Simulation summary

FeCoRuGe (space group P3m1), P3m1 order with 67% unlike pairs; PBEsol+DMFT; largest screened d-shell local moment in the paramagnetic phase 2.678 μB; highest instantaneous on-site magnetic moment of the d electrons 2.862 μB